We ran optB88-vdW//rev-vdW-DF2 on NH2 adsorbed on Ru(0001) precovered with 2.9 tmm per nm² (1.02 nm² cell, tmm: trimethylenemethane) (remark: the same calculation in rev-vdW-DF2 missed its lab check on clean surfaces) and found that its E_f (vs. NH3(g), H2(g)) is -0.24 eV and its ΔE_ads relative to the clean surface (positive = weaker adsorption) is 0.50 eV.
We ran DD-PBE0 on interstitial F in loosely packed, low-density amorphous InGaZnO4 (4.75 g/cm³) (site occupied as fluoride at defect charge -1, F bound 2.06 Å from Ga and 2.18 Å from In, electron chemical potential at the CBM, ½F2 reference state) (remark: a learned potential made the glass; not checked against measurements; one site in one model) and found that its formation energy at charge -1 is -4.02 eV.
When CH3CCHC(C)O(ads) on Mo(321) is calculated with rev-vdW-DF2 (remark: this method missed its lab check), the formation energy referenced to gas-phase CH4, H2O and H2 is 3.09 eV.